Task: estimate the r²SCAN result for GdLuO3 in Pnma.
Answer: elastic shear modulus 74 GPa and E 192 GPa